Simulation summary

Compound & Symmetry & System & Theory & Remark & Result \\
\hline
PdPtGeSi & P2₁/m & on the lattice of PtNiGeSi & LDA & - & average DOS within approximately ±0.2 eV of the Fermi level 0.262 states/eV per atom \\
MnVAsSb & P3m1 & - & PBEsol & - & average DOS within approximately ±0.2 eV of the Fermi level 0.755 states/eV per atom; average Fermi velocity 2.124 10⁵ m/s; spin polarization P close to the Fermi level -10.46 %; largest on-site spin moment 2.645 μ_B \\
SnCuSm & P6₃mc & - & PBEsol & doubtful & average DOS within approximately ±0.2 eV of the Fermi level 3.138 states/eV per atom \\
BFO & R3c & no spin & AM05 & - & average DOS within approximately ±0.2 eV of the Fermi level 1.049 states/eV per atom \\
YNi2Si2 & I4/mmm & - & PBE & - & average DOS within approximately ±0.2 eV of the Fermi level 0.624 states/eV per atom \\
AlB2-type zirconium diboride & - & -3.6% biaxial strain in the (0001) plane & rSCAN & - & average DOS within approximately ±0.2 eV of the Fermi level 0.089 states/eV per atom; ΔE vs. the undeformed cell 50.35 meV/atom; average of the two in-plane principal stresses (tension taken as positive) -23.07 GPa \\
NbTaCrC₃ & P3m1 & - & MS2 & - & average DOS within approximately ±0.2 eV of the Fermi level 0.223 states/eV per atom; spin polarization P close to the Fermi level -34.95 %; largest on-site spin moment 1.957 μ_B \\
1T-platinum diselenide & P3̄m1 & - & r2SCAN+rVV10 & doubtful: it relaxed to a cell whose proportions differ from the given one's by over 8% & average DOS within approximately ±0.2 eV of the Fermi level 0.110 states/eV per atom \\